An O atom (bonded to 4 Zn; 2.53 Å from the defect) at an O vacancy (charge +2; the missing O was bonded to 1 In and 2 Zn; nearest metals In at 2.1 Å, Zn at 2.3 Å, Zn at 2.4 Å, Zn at 3.1 Å and Zn at 3.1 Å) in non-crystalline In-Zn oxide of metal composition In:Zn = 1:5 was studied in r2SCAN (remark: not checked against measurements; a learned potential made the glass; without the cell's charged background, about 0.2 eV higher per unit of positive charge; with the core hole its sign may differ), where its initial-state contribution to the O 1s binding energy shift from the average over O atoms in the defect-free film equals 0.18 eV and its ΔEB(O 1s, initial state) with respect to the same site in the defect-free cell equals 0.13 eV.
An F atom (in ClF, which has no bond to the surface; bonded to Cl) of reacted ClF3 (split into ClF2 (on Ti) and F (on Ti)) on TiN(111), with a full layer of NH in the places of the next N (coverage 1.08 per nm²) was studied in r2SCAN+rVV10 (remark: an idealized termination; other products may be lower), where its interatomic distance between bonded F and Cl atoms equals 1.70 Å and its vertical distance above the highest heavy atom of the adsorbate-free surface equals 3.5 Å.
Cl on O's site in amorphous In-Zn oxide (In:Zn = 1:2) (at an O site originally bonded to Zn at 1.96 Å, Zn at 2.03 Å, In at 2.06 Å, In at 2.46 Å, Fermi level at the conduction band minimum, against ½Cl2 and ½O2) was studied in HSE06 (relaxed in HSE06) (remark: a learned potential made the glass; not checked against measurements; one site in one model; includes a lasting rearrangement of the glass), where its formation energy in charge state +1 equals 0.92 eV.
the combined e⁻ and H⁺ addition to [TiOCl₄(H₂O)]²⁻ forming [TiCl₄(OH)(H₂O)]²⁻ in aqueous solution was studied in r2SCAN-D4/SMD//B3LYP-D4 with 12 explicit outer waters (remark: the method's mean absolute error on like measurements is 0.30 V), where its standard reduction potential vs. SHE equals -0.36 V.
C on S's site next to Mo on W's site in 2H-WS2 [P63/mmc] (2H polytype, at the measured lattice, charge 0, Cs symmetry, local vibrational mode: the highest of 5) was studied in r2SCAN, where its kinetic energy distribution (KED) fraction for the C atom in the defect equals 0.96 and its polar angle θ of the displacement relative to c (defect C) equals 85 °.
Within r2SCAN+rVV10, a bilayer of BiTeI (Te-Bi-I from the bottom) in AbC AcB stacking (stacking order: bottom → top, anions: uppercase) is found to have an interlayer spacing d (between the facing atomic planes) of 3.338 Å, an interlayer shear frequency ωS in the rigid-layer model of 10.7 1/cm and an interlayer breathing mode of rigid layers of 21.0 1/cm.
Within r2SCAN, monoclinic P21/c HfO₂ with 18.8% cation-site Ho doping and 4.69% of O sites vacant for charge compensation (zero stress, one Hf₂₆Ho₆O₆₁ special quasirandom structure (SQS)) (remark: not checked against measurements) is found to have a shortest pseudocubic lattice parameter of 5.188 Å, an intermediate edge length of the pseudocubic cell of 5.209 Å and a largest of the three pseudocubic cell lengths of 5.334 Å.
Within HISS, interstitial O in amorphous In-Ga-Zn-O with an In:Ga:Zn atomic ratio of 3:1:1 (where, in charge state 0, a peroxide bond joins an O lying 1.99 Å from Zn and 2.18 Å from In to an O lying 2.15, 2.24 and 2.64 Å from three In atoms, EF at the conduction band bottom, referenced to half the energy of O₂) (remark: a learned potential made the glass; not checked against measurements, and a related check on crystals missed; one site in one model; includes a lasting rearrangement of the glass) is found to have a formation energy in charge state -2 of -1.34 eV.
An O atom (in C4FeO4; bonded to C; O-C 1.14 Å; one of 2 alike) of the adsorbed product of the step Fe(CO)5 → Fe(CO)4* + CO on α-cristobalite SiO₂(101) slab with single (Q3) silanols at a coverage of 4.9 nm⁻² (adsorbed at an areal density of 0.61/nm²) was studied in HSE06 ΔSCF on r2SCAN+rVV10 geometries (remark: its lab check passed, but had no case like this; the product may have lower forms; less sure, as electrons probably drifted into a level that the hole pulls down), where its BE(O 1s) relative to E_vac of the surface prior to adsorption (single-line experimental calibration) equals 539.26 eV and its O 1s relative binding energy (substrate line set to zero) equals 1.31 eV.
interstitial H in amorphous In-W-Zn oxide (In:W:Zn = 3:1:2) (155-atom sample no. 6) was studied in DD-PBE0 (remark: a learned potential made the glass; the activation energy is too high, to judge by measurements on In-Ga-Zn oxides), where its percolation threshold energy for long-range hopping above the most stable site, charge state +1 equals 1.25 eV.
a shorted MIM capacitor with a wurtzite Al₀.₆₇Sc₀.₃₃N(0001) dielectric and Pt(111) electrodes (8 cation planes thick, ordered alloy with zigzag chains of the rarer cation, fcc Pt strained to fit the film, abrupt single-domain model, with W in place of the metal of the electrode's first plane at its top interface, at the top electrode) was studied in spin-polarized r2SCAN+rVV10 on geometries relaxed without spin (remark: the same calculation in r2SCAN+rVV10 missed its lab check; an electrode reconstructed; includes any change in the interface's bonding), where its change in electron Schottky barrier height on polarization reversal (P away from minus toward the electrode) equals -0.86 eV.
An O atom (neighbours Ga at 1.84 Å (which has 4 O), Ga at 1.96 Å (4 O), Ga at 2.08 Å (6 O); 2.44 Å from the defect) at interstitial H (charge -1; as H on metal; nearest metals Ga at 1.6 Å, Ga at 1.9 Å, Ga at 2.9 Å, Ga at 3.0 Å and Ga at 3.4 Å) in amorphous form of Ga₂O₃ was studied in HSE06 on r2SCAN geometries (remark: such values missed their lab check; a learned potential made the glass; usually not the lowest form at this charge; includes a lasting rearrangement of the glass; the sign means little, as η is near 1), where its C_Q(¹⁷O) equals 4.32 MHz and its asymmetry parameter of the nuclear quadrupole interaction equals 0.88.